Computed values

At the N12 level, ordered AlP0.2Sb0.8 [R3m] shows an electron effective mass of 0.16 electron masses.
At the HSE level, Ni replacing Pd in PdLuAs [P31m] (1 in 9) shows a substitution energy of 0.88 eV.
According to HSE12s, neutral Au on the Ag site (site 3 of 7) in In2Ag7Au3 [P3m1] (48-atom cell) has a density of states within about 0.4 eV of the Fermi level of 0.280 states/eV per atom.
At the MGGAC level, neutral Te on the Pt site (next to 3 S and 3 Se) in Pt3S2Se2Te2 [P3m1] (36-atom cell) shows a density of states within about 0.4 eV of the Fermi level of 0.244 states/eV per atom.
At the PET-MAD-S 1.6 (machine-learned potential) level, Cu2Au3Pd3 [Immm] shows a lowest optical phonon at the zone centre (negative if imaginary) of 70.46 cm⁻¹.
At the HSE level, Mo2PtC [P-3m1] shows a density of states within about 0.4 eV of the Fermi level of 0.527 states/eV per atom.
According to GGA-PBEsol, ordered Sr0.25Ca1.75Ni [P1] has a density of states within about 0.4 eV of the Fermi level of 0.815 states/eV per atom and an energy of mixing from Ca2Ni and Sr2Ni in the C2/m structure of 2.839 meV/atom.
At the LDA level, In substituting for Sn in Mg2SnGeN4 [Pmn21] (1 in 4) (remark: doubtful: it includes the strain energy of another functional's geometry) shows a substitution energy of 1.77 eV.